DFT results

formula	symmetry	functional	result
K3Hg11	Immm	r2SCAN meta-GGA	plasma frequency 3.25 eV; rms Fermi velocity ⟨v_F²⟩^(1/2) 5.95 ×10⁵ m/s; product of electrical resistivity ρ and carrier mean free path λ 30.2 ×10⁻¹⁶ Ω m²; ħω_p,min 2.80 eV; largest principal value of ωp 3.56 eV; ρ × λ (best axis) 27.0 ×10⁻¹⁶ Ω m²
Ti4Ir5Cu	P4/mmm	r2SCAN meta-GGA	plasma frequency 3.91 eV; rms Fermi velocity ⟨v_F²⟩^(1/2) 3.58 ×10⁵ m/s; product of electrical resistivity ρ and carrier mean free path λ 12.2 ×10⁻¹⁶ Ω m²; ħω_p,min 1.05 eV; largest principal value of ωp 4.73 eV; ρ × λ (best axis) 8.36 ×10⁻¹⁶ Ω m²
Ti3CuAl2C	Fd-3m	r2SCAN meta-GGA	plasma frequency 1.37 eV; rms Fermi velocity ⟨v_F²⟩^(1/2) 1.55 ×10⁵ m/s; product of electrical resistivity ρ and carrier mean free path λ 43.5 ×10⁻¹⁶ Ω m²
La3YGe2	Immm	r2SCAN meta-GGA	plasma frequency 2.38 eV; rms Fermi velocity ⟨v_F²⟩^(1/2) 3.16 ×10⁵ m/s; product of electrical resistivity ρ and carrier mean free path λ 28.5 ×10⁻¹⁶ Ω m²; ħω_p,min 1.13 eV; largest principal value of ωp 2.82 eV; ρ × λ (best axis) 20.4 ×10⁻¹⁶ Ω m²
MgRuGa	Amm2	r2SCAN meta-GGA	plasma frequency 4.27 eV; rms Fermi velocity ⟨v_F²⟩^(1/2) 5.12 ×10⁵ m/s; product of electrical resistivity ρ and carrier mean free path λ 14.8 ×10⁻¹⁶ Ω m²; ħω_p,min 4.09 eV; largest principal value of ωp 4.37 eV; ρ × λ (best axis) 13.5 ×10⁻¹⁶ Ω m²
ZnAl3	Pm-3m	r2SCAN meta-GGA	plasma frequency 12.17 eV; rms Fermi velocity ⟨v_F²⟩^(1/2) 16.0 ×10⁵ m/s; product of electrical resistivity ρ and carrier mean free path λ 5.53 ×10⁻¹⁶ Ω m²
Mg2Ru2Ga	P4/mbm	r2SCAN meta-GGA	plasma frequency 3.18 eV; rms Fermi velocity ⟨v_F²⟩^(1/2) 3.37 ×10⁵ m/s; product of electrical resistivity ρ and carrier mean free path λ 19.7 ×10⁻¹⁶ Ω m²; ħω_p,min 2.86 eV; largest principal value of ωp 3.75 eV; ρ × λ (best axis) 14.8 ×10⁻¹⁶ Ω m²
SrNiSi2	R-3m	r2SCAN meta-GGA	plasma frequency 4.48 eV; rms Fermi velocity ⟨v_F²⟩^(1/2) 7.09 ×10⁵ m/s; product of electrical resistivity ρ and carrier mean free path λ 17.9 ×10⁻¹⁶ Ω m²; ħω_p,min 3.32 eV; largest principal value of ωp 4.96 eV; ρ × λ (best axis) 15.0 ×10⁻¹⁶ Ω m²
Sc4Ni3Ru	P4/mmm	r2SCAN meta-GGA	plasma frequency 5.06 eV; rms Fermi velocity ⟨v_F²⟩^(1/2) 5.24 ×10⁵ m/s; product of electrical resistivity ρ and carrier mean free path λ 10.5 ×10⁻¹⁶ Ω m²; ħω_p,min 4.74 eV; largest principal value of ωp 5.65 eV; ρ × λ (best axis) 8.72 ×10⁻¹⁶ Ω m²
SrMgGa	P4/nmm	r2SCAN meta-GGA	plasma frequency 3.88 eV; rms Fermi velocity ⟨v_F²⟩^(1/2) 5.48 ×10⁵ m/s; product of electrical resistivity ρ and carrier mean free path λ 18.6 ×10⁻¹⁶ Ω m²; ħω_p,min 1.84 eV; largest principal value of ωp 4.56 eV; ρ × λ (best axis) 13.4 ×10⁻¹⁶ Ω m²
YMgPd4Ga2	P4/mmm	r2SCAN meta-GGA	plasma frequency 6.00 eV; rms Fermi velocity ⟨v_F²⟩^(1/2) 7.14 ×10⁵ m/s; product of electrical resistivity ρ and carrier mean free path λ 9.99 ×10⁻¹⁶ Ω m²; ħω_p,min 5.59 eV; largest principal value of ωp 6.19 eV; ρ × λ (best axis) 9.57 ×10⁻¹⁶ Ω m²
YRh12B6	R-3m	r2SCAN meta-GGA	plasma frequency 3.11 eV; rms Fermi velocity ⟨v_F²⟩^(1/2) 2.56 ×10⁵ m/s; product of electrical resistivity ρ and carrier mean free path λ 14.2 ×10⁻¹⁶ Ω m²; ħω_p,min 3.02 eV; largest principal value of ωp 3.29 eV; ρ × λ (best axis) 14.0 ×10⁻¹⁶ Ω m²
In3Te4	P-43m	r2SCAN+rVV10	plasma frequency 3.08 eV; rms Fermi velocity ⟨v_F²⟩^(1/2) 5.18 ×10⁵ m/s; product of electrical resistivity ρ and carrier mean free path λ 27.4 ×10⁻¹⁶ Ω m²
Hf3Mn2Ni	P4/mmm	r2SCAN meta-GGA	plasma frequency 3.64 eV; rms Fermi velocity ⟨v_F²⟩^(1/2) 4.04 ×10⁵ m/s; product of electrical resistivity ρ and carrier mean free path λ 18.0 ×10⁻¹⁶ Ω m²; ħω_p,min 3.62 eV; largest principal value of ωp 3.65 eV; ρ × λ (best axis) 17.1 ×10⁻¹⁶ Ω m²
ScAg2Ga	F-43m	r2SCAN meta-GGA	plasma frequency 4.85 eV; rms Fermi velocity ⟨v_F²⟩^(1/2) 6.03 ×10⁵ m/s; product of electrical resistivity ρ and carrier mean free path λ 13.6 ×10⁻¹⁶ Ω m²
Y3Cu2In9	Immm	r2SCAN meta-GGA	plasma frequency 3.75 eV; rms Fermi velocity ⟨v_F²⟩^(1/2) 5.64 ×10⁵ m/s; product of electrical resistivity ρ and carrier mean free path λ 21.5 ×10⁻¹⁶ Ω m²; ħω_p,min 2.90 eV; largest principal value of ωp 4.20 eV; ρ × λ (best axis) 16.9 ×10⁻¹⁶ Ω m²
HfPt3Al	C2/m	r2SCAN meta-GGA	plasma frequency 3.76 eV; rms Fermi velocity ⟨v_F²⟩^(1/2) 5.35 ×10⁵ m/s; product of electrical resistivity ρ and carrier mean free path λ 19.9 ×10⁻¹⁶ Ω m²; ħω_p,min 2.97 eV; largest principal value of ωp 4.32 eV; ρ × λ (best axis) 15.9 ×10⁻¹⁶ Ω m²
CaAu8Al2	C2/m	r2SCAN meta-GGA	plasma frequency 5.12 eV; rms Fermi velocity ⟨v_F²⟩^(1/2) 8.45 ×10⁵ m/s; product of electrical resistivity ρ and carrier mean free path λ 16.8 ×10⁻¹⁶ Ω m²; ħω_p,min 3.85 eV; largest principal value of ωp 6.37 eV; ρ × λ (best axis) 11.6 ×10⁻¹⁶ Ω m²
TiTa14W	Cmmm	r2SCAN meta-GGA	plasma frequency 6.13 eV; rms Fermi velocity ⟨v_F²⟩^(1/2) 4.63 ×10⁵ m/s; product of electrical resistivity ρ and carrier mean free path λ 6.59 ×10⁻¹⁶ Ω m²; ħω_p,min 5.52 eV; largest principal value of ωp 7.18 eV; ρ × λ (best axis) 4.87 ×10⁻¹⁶ Ω m²
Hf3Pt4	R-3	r2SCAN meta-GGA	plasma frequency 2.75 eV; rms Fermi velocity ⟨v_F²⟩^(1/2) 3.25 ×10⁵ m/s; product of electrical resistivity ρ and carrier mean free path λ 22.8 ×10⁻¹⁶ Ω m²; ħω_p,min 2.48 eV; largest principal value of ωp 3.23 eV; ρ × λ (best axis) 17.2 ×10⁻¹⁶ Ω m²
Nd3Ni2Sn7	Cmmm	r2SCAN meta-GGA	plasma frequency 3.39 eV; rms Fermi velocity ⟨v_F²⟩^(1/2) 6.07 ×10⁵ m/s; product of electrical resistivity ρ and carrier mean free path λ 27.9 ×10⁻¹⁶ Ω m²; ħω_p,min 2.70 eV; largest principal value of ωp 3.98 eV; ρ × λ (best axis) 21.0 ×10⁻¹⁶ Ω m²
Mg8Pt2Ag	C2/m	r2SCAN meta-GGA	plasma frequency 5.44 eV; rms Fermi velocity ⟨v_F²⟩^(1/2) 8.29 ×10⁵ m/s; product of electrical resistivity ρ and carrier mean free path λ 14.5 ×10⁻¹⁶ Ω m²; ħω_p,min 4.64 eV; largest principal value of ωp 5.82 eV; ρ × λ (best axis) 12.9 ×10⁻¹⁶ Ω m²
Mn2C	Pnnm	r2SCAN meta-GGA	plasma frequency 4.32 eV; rms Fermi velocity ⟨v_F²⟩^(1/2) 4.10 ×10⁵ m/s; product of electrical resistivity ρ and carrier mean free path λ 11.3 ×10⁻¹⁶ Ω m²; ħω_p,min 4.02 eV; largest principal value of ωp 4.55 eV; ρ × λ (best axis) 10.9 ×10⁻¹⁶ Ω m²
La3RhIn3Pb2	P-62m	r2SCAN meta-GGA	plasma frequency 2.53 eV; rms Fermi velocity ⟨v_F²⟩^(1/2) 3.91 ×10⁵ m/s; product of electrical resistivity ρ and carrier mean free path λ 30.9 ×10⁻¹⁶ Ω m²; ħω_p,min 2.23 eV; largest principal value of ωp 3.05 eV; ρ × λ (best axis) 19.2 ×10⁻¹⁶ Ω m²
La3Pt4Zn2	C2/m	r2SCAN meta-GGA	plasma frequency 3.48 eV; rms Fermi velocity ⟨v_F²⟩^(1/2) 4.22 ×10⁵ m/s; product of electrical resistivity ρ and carrier mean free path λ 18.7 ×10⁻¹⁶ Ω m²; ħω_p,min 2.81 eV; largest principal value of ωp 3.98 eV; ρ × λ (best axis) 14.8 ×10⁻¹⁶ Ω m²
YbRuIrGe2	I-4m2	r2SCAN meta-GGA	plasma frequency 3.55 eV; rms Fermi velocity ⟨v_F²⟩^(1/2) 3.23 ×10⁵ m/s; product of electrical resistivity ρ and carrier mean free path λ 16.2 ×10⁻¹⁶ Ω m²; ħω_p,min 3.17 eV; largest principal value of ωp 4.21 eV; ρ × λ (best axis) 11.0 ×10⁻¹⁶ Ω m²
Co8NiSi4B2	I-42m	r2SCAN meta-GGA	plasma frequency 2.85 eV; rms Fermi velocity ⟨v_F²⟩^(1/2) 3.32 ×10⁵ m/s; product of electrical resistivity ρ and carrier mean free path λ 21.5 ×10⁻¹⁶ Ω m²; ħω_p,min 2.05 eV; largest principal value of ωp 4.00 eV; ρ × λ (best axis) 12.1 ×10⁻¹⁶ Ω m²
RbPtSi	Cmce	r2SCAN meta-GGA	plasma frequency 3.18 eV; rms Fermi velocity ⟨v_F²⟩^(1/2) 7.19 ×10⁵ m/s; product of electrical resistivity ρ and carrier mean free path λ 36.1 ×10⁻¹⁶ Ω m²; ħω_p,min 0.49 eV; largest principal value of ωp 3.94 eV; ρ × λ (best axis) 23.7 ×10⁻¹⁶ Ω m²
Sc4CuZn	P4/mmm	r2SCAN meta-GGA	plasma frequency 3.09 eV; rms Fermi velocity ⟨v_F²⟩^(1/2) 3.01 ×10⁵ m/s; product of electrical resistivity ρ and carrier mean free path λ 17.0 ×10⁻¹⁶ Ω m²; ħω_p,min 2.47 eV; largest principal value of ωp 3.36 eV; ρ × λ (best axis) 14.9 ×10⁻¹⁶ Ω m²
MgIrGe2	Cmcm	r2SCAN meta-GGA	plasma frequency 4.18 eV; rms Fermi velocity ⟨v_F²⟩^(1/2) 6.59 ×10⁵ m/s; product of electrical resistivity ρ and carrier mean free path λ 20.3 ×10⁻¹⁶ Ω m²; ħω_p,min 3.72 eV; largest principal value of ωp 4.70 eV; ρ × λ (best axis) 17.0 ×10⁻¹⁶ Ω m²
Ba5SrAg3	C2/m	r2SCAN meta-GGA	plasma frequency 1.86 eV; rms Fermi velocity ⟨v_F²⟩^(1/2) 2.48 ×10⁵ m/s; product of electrical resistivity ρ and carrier mean free path λ 39.0 ×10⁻¹⁶ Ω m²; ħω_p,min 1.76 eV; largest principal value of ωp 2.01 eV; ρ × λ (best axis) 37.5 ×10⁻¹⁶ Ω m²
Ba6Ge2ON	Fm-3m	r2SCAN+rVV10	plasma frequency 2.28 eV; rms Fermi velocity ⟨v_F²⟩^(1/2) 2.92 ×10⁵ m/s; product of electrical resistivity ρ and carrier mean free path λ 30.0 ×10⁻¹⁶ Ω m²